Computed values

formula; space group; case; theory; calculated min. direct gap [eV]
tetragonal As3Mg4Rb; P4/mmm; lattice fixed to that of RbMg4Sb3; DFT-HSE06; 1.624